{"compound": "α-cristobalite SiO2(101) slab with 4.9 single Si–OH groups per square nanometer of surface", "system": "reaction O-Ti(OEt)3* + H2O → O-Ti(OH)(OEt)2* + EtOH (co-reactant's ligand exchange; following O-H* + Ti(OEt)4 → O-Ti(OEt)3* + EtOH; the grafted Ti is bonded to one O of the surface), A_cell = 1.63 nm²", "method": "r2SCAN+rVV10", "remark": "charges from the smooth valence density", "Bader charge of the reacting Ti atom at the transition state [e]": 2.29}